DFT results

[r²SCAN] MoK2O4 (Fd-3m): density = 3.24 g/cm³, energy above competing phases = 40 meV/atom, cohesive energy = 4.91 eV/atom; vs observed: MoK2O4 (monoclinic, C2/m): density 3.105 g/cm³ (X-ray powder diffraction)
[r2SCAN, with faces that a learned potential relaxed and DFT didn't] TiB (Cmcm): formation energy of a 5 nm particle, from slabs that a learned potential relaxed and DFT didn't = -0.626 eV per atom